Calculations on loss of Cl⁻ from gaseous WFCl3⁻ to give WFCl2 with ωB97M-V//ωB97X-D3(BJ) (remark: not checked against measurements) yield a 0 K dissociation energy of 2.50 eV.
Calculations on dissociative electron capture by gaseous ScCl2Br to give ScCl2 + Br⁻ with B2GP-PLYP-D3(BJ)//ωB97X-D3(BJ) (remark: not checked against measurements) yield a 0 K thermochemical threshold energy of 1.43 eV.
With LAK on r²SCAN geometries, we obtain for an O atom (bonded to 3 In and 1 Ga; 3.42 Å from the defect) at an O vacancy holding one H (charge +1; as H on metal; the missing O was bonded to 2 In, 1 Ga and 1 Zn; nearest metals In at 2.1 Å, Zn at 2.2 Å, Ga at 2.2 Å, In at 2.8 Å and Ga at 3.3 Å) in InGaZnO4 quenched into the amorphous state at 3 K ps⁻¹ (remark: such values missed their lab check; a learned potential made the glass; includes a lasting rearrangement of the glass) a ¹⁷O QCC (C_Q) of -2.49 MHz.
Calculations on W interstitial migration in iridium oxide (IrO2) (P42/mnm) with optB86b-vdW on r²SCAN geometries (remark: not checked against measurements) yield a migration energy along [001] of 0.95 eV, an E_m (3D) of 1.24 eV, a solution energy at the highest saddle point, relative to bulk W of 3.49 eV, an E_int − E_min, with E_int for the true interstitial and E_min for the lowest-energy form, on a host site of 0.26 eV and a direct interstitial hopping barrier (no intermediate substitutional configuration) of 0.70 eV.
With r²SCAN+rVV10, we obtain for polar orthorhombic (Pca21) Hf0.5Zr0.5O2 with Tb on 12.5% of the cation sites and compensating vacancies on 3.12% of the O sites (stress-free, one quasi-random Hf14Zr14Tb4O62 cell) (remark: not checked against measurements) an average high-frequency dielectric constant ε_∞ of 4.75.
Calculations on an unsupported 2-cation-layer slab model of the brookite TiO2 (111) surface (Miller indices referred to a 9.2 × 5.4 × 5.1 Å cell, clean surface) with r²SCAN+rVV10 (remark: not checked against measurements) yield a magnitude of the in-plane cation–anion polar displacement at the film center of 0.043 Å and a magnitude of the out-of-plane cation–anion polar displacement at the film center of 0.016 Å.
Calculations on the reaction Cl* + BuSH → SBu* + HCl (BuSH = butanethiol) on Si(100)-(2×1), with one Cl on each dimer atom (1.18 nm² cell, gas at 10 Pa) with transition-state theory on optB88-vdW//r²SCAN+rVV10 (remark: r2SCAN+rVV10 missed its lab check on sticking probabilities; the saddle covers only part of the step) yield a common logarithm of the net per-site reaction rate in s⁻¹ at 150 °C, competition from other reactions ignored of -4.9, a common logarithm of the net per-site reaction rate in s⁻¹ at 250 °C, competition from other reactions ignored of -4.2, a common logarithm of the net per-site reaction rate in s⁻¹ at 350 °C, competition from other reactions ignored of -3.8 and a common logarithm of the net per-site reaction rate in s⁻¹ at 450 °C, competition from other reactions ignored of -3.4.
With DFT-HSE06, we obtain for wurtzite GaN alloyed with Ca and Ta at 33.3% and 16.7% of the cation sites, respectively (zero external stress, random alloy modelled by one Ga24Ca16Ta8N48 SQS) (remark: not checked against measurements) a longitudinal wave velocity along the c axis at constant electric displacement of 3.92 km s⁻¹.
With DD-PBE0 on HSE06 geometries, we obtain for Mg replacing Ga (MgGa) in monoclinic gallium oxide (net charge 0, electron spin 1/2, host Ga site with 6 bonds to O averaging 2.00 Å, symmetry close to C1) a total spin-up minus spin-down population of the Ga atoms of -0.01 electrons, a total spin-up minus spin-down population of the Mg atoms of 0.00 electrons and a total spin-up minus spin-down population of the O atoms of 1.02 electrons.
With rev-vdW-DF2, we obtain for the reaction CH3CH2CH2CH2* → CH3CH2CH2CH* + H* on Ni/Si-terminated NiSi(010) (axes b < a < c) (remark: not checked against measurements) a ΔE_rxn (species adsorbed separately) of -0.03 eV.
With DFT-r2SCAN, we obtain for NiAs-type nickel bismuthide (cell and coordinates from the r²SCAN meta-GGA) a G/A (ballistic) across (0001) of 0.792 ×10¹⁵ S/m², a G/A (ballistic) across (10-10) of 0.859 ×10¹⁵ S/m², a G/A (ballistic) across (11-20) of 0.881 ×10¹⁵ S/m² and a G/A (ballistic) across (10-11) of 0.828 ×10¹⁵ S/m².
With scalar-relativistic Hartree-Fock, we obtain for the isolated neutral Al–Y diatomic system (lowest-lying state found, classical elastic scattering, repulsive part of the interaction, vs. relative kinetic energy) (remark: not checked against measurements) a cross section for momentum transfer at an energy of 100 eV of 3.98 Å², a cross section for momentum transfer at an energy of 300 eV of 2.19 Å², a cross section for momentum transfer at an energy of 1000 eV of 1.04 Å² and a cross section for momentum transfer at an energy of 3000 eV of 0.482 Å².
Calculations on the reaction CCO* → C2* + O* on Rh(111) with rev-vdW-DF2 (remark: this method missed its lab check) yield an E_TS − E_IS, with the adsorbed reactant as initial state of 2.68 eV.
Calculations on missing oxygen atom in amorphous In-Zn oxide with an In-to-Zn atomic ratio of 1:1 (S3 (162-atom structural model)) with DD-PBE0 (remark: a learned potential made the glass; not checked against measurements) yield a long-range migration barrier from the lowest-energy site, charge state +2 of 1.04 eV.
Calculations on the band of the Hf-O stretch of OH bonded to Hf and In (mixed with the In-O stretch of OH bonded to Hf and In; skeletal bend at In bonded to six O; one mode per cell) at the reacting site after the step O-H* + HfCl4 → O-HfCl3* + HCl on hydroxylated bixbyite In2O3(111), with 3.4 bridging OH per nm² (1.8 nm² cell) with r²SCAN+rVV10 (remark: the product may have lower forms) yield an average bond length for the stretching mode of 2.129 Å, a bond-projected interatomic force constant in Cartesian coordinates of 6.9 eV/Å² and a contrib. of named motion to band of 38 %.
Calculations on the isolated neutral Li–Cs diatomic system (lowest-energy spin-unrestricted solution found) with scalar-relativistic r²SCAN yield a number of excess majority-spin electrons at a distance of 0.8 Å of 2, a number of excess majority-spin electrons at a distance of 0.9 Å of 2, a number of excess majority-spin electrons at a distance of 1 Å of 2, a number of excess majority-spin electrons at a distance of 1.1 Å of 2, a number of excess majority-spin electrons at a distance of 1.2 Å of 2 and a number of excess majority-spin electrons at a distance of 1.3 Å of 2.
With HSE06 on r²SCAN geometries, we obtain for β-Ga2O3 (C2/m) with In on 4.17% of the Ga sites (1.6×10²¹ cm⁻³) (periodic array of neutral dopants, site beside 6 O, at the undoped r2SCAN lattice, site symmetry m, no spin-orbit coupling) (remark: not checked against measurements) a root-mean-square matrix element for electron scattering by dopants, multiplied by the cell volume, at wavevector transfer 0.67 Å⁻¹ and 1.21 eV from the band edge of 5 eV Å³.
With transition-state theory on r²SCAN+rVV10, we obtain for the reaction W(CO)6 → W(CO)5* + CO (neutral ligand's displacement) on α-cristobalite SiO2(101) surface with a single-silanol density of 4.9 nm⁻² (1.63 nm² surface cell) (remark: not checked against measurements) a log₁₀ of the rate of crossing the barrier from the gas, per free site, in s⁻¹, at p = 1 Torr and T = 100 °C of -13.0, a log₁₀ of the rate of crossing the barrier from the gas, per free site, in s⁻¹, at p = 1 Torr and T = 200 °C of -10.1, a log₁₀ of the rate of crossing the barrier from the gas, per free site, in s⁻¹, at p = 1 Torr and T = 300 °C of -8.1, a log₁₀ of the rate of crossing the barrier from the gas, per free site, in s⁻¹, at p = 1 Torr and T = 400 °C of -6.7, a log10 k (s⁻¹) for barrier crossing from the adsorbed state, 100 °C of -7.6 and a log10 k (s⁻¹) for barrier crossing from the adsorbed state, 200 °C of -3.2.
Calculations on a Ga atom (neighbours O at 1.85, 1.86, 1.91 and 1.92 Å; nearest metal Ga at 3.18 Å; 2.85 Å from the defect) at an O vacancy (charge +2; the missing O was bonded to 2 Ga and 1 Zn; nearest metals Ga at 2.0 Å, Zn at 2.4 Å, Ga at 2.9 Å, Ga at 3.0 Å and Ga at 3.1 Å) in amorphous Ga-Zn mixed oxide with a molar Ga-to-Zn ratio of 5:1 with r²SCAN ΔSCF (remark: not checked against measurements; a learned potential made the glass; includes a lasting rearrangement of the glass; without the cell's charged background, about 0.2 eV higher per unit of positive charge) yield a Ga 2p chemical shift in binding energy, referenced to the average of all Ga sites in the defect-free film of 0.79 eV.
With DFT-PBEsol, we obtain for the polar Pca2₁ phase of Hf0.5Zr0.5O2 with 3.12 cat.% Ca and compensating vacancies on 1.56% of O sites (coherently strained (001) film, 0% biaxial, disorder represented by one Zr16Hf15CaO63 quasirandom cell, single ferroelectric domain, 1-axis long, 3-axis parallel to the fluorite-referenced polarization) (remark: not checked against measurements) an e33 of -1.28 C m⁻², an e31 of -1.24 C m⁻², an e32 of -1.52 C m⁻², an e15 of -0.20 C m⁻² and an e24 of 0.68 C m⁻².
Calculations on polar orthorhombic (Pca21) HfO2 ((001) layer strained biaxially by +1%, no domain walls, long axis as 1 and polarization direction as 3, fluorite taken as the nonpolar reference) with DFT-r2SCAN (remark: not checked against measurements) yield an out-of-plane d33,f of a substrate-clamped film of -4.12 pm/V.
With DFT-PBEsol, we obtain for Ti_Al in an amorphous-Al2O3 stack between TiN(001) electrodes carrying 5.2×10¹⁴ additional O per cm² (d = 2.2 Å from the electrode's outermost plane, interface 1, 1 N + 5 O coordination, 8.6×10¹³ cm^-2) (remark: one site in one model; not checked against measurements) a formation energy at the electrode's Fermi level (against hcp Ti and fcc Al) of -0.87 eV.
With DFT-r2SCAN, we obtain for a Ga atom (bonded to 4 O; 3.76 Å from the defect) at interstitial H (charge -1; as a hydroxyl; nearest metals Ga at 2.4 Å, Zn at 2.7 Å, Ga at 2.9 Å, In at 3.1 Å and In at 3.2 Å) in amorphous In-Ga-Zn-O (In:Ga:Zn = 1:3:2) (remark: such values missed their lab check; a learned potential made the glass; metals trap two of the electrons, and in HSE06 such forms are almost never as stable as charge +1; includes a lasting rearrangement of the glass) a C_Q(⁷¹Ga) of -13.1 MHz and an electric-field-gradient (EFG) asymmetry η of 0.88.
With DFT-HSE06, we obtain for the vacancy–Si complex (VZn–SiZn) in wurtzite zinc oxide (P63mc) (charge +1, spin 1/2, about C1 symmetry, nucleus: O with 4 Zn at 1.97 to 1.98 Å, 3.01 Å from the atom with the most spin) a p-projected spin magnetization within the atom's PAW sphere of 0.026 electrons.